Computed values

Mg4As2S in #187 / r2SCAN meta-GGA / m_e* 0.19 m0
PbZnTe2 in #187 / DFT-LDA / cell volume per atom 36.6 Å3/atom
ZnF2 in Fm-3m / DFT (PBE) / ρ 5.253 g/cm3 / average nearest-neighbor distance ⟨d_NN⟩ 2.198 Å / a 5.075 Å / mean distance between the zinc site and the 8 closest atoms 2.198 Å [expt.: ZnF2 (tetragonal, P42/mnm): density 4.9 g/cm³]
silicon-II / DFT (PBEsol) / lowest optical-branch frequency at the BZ center (negative for an imaginary mode) 124.3 1/cm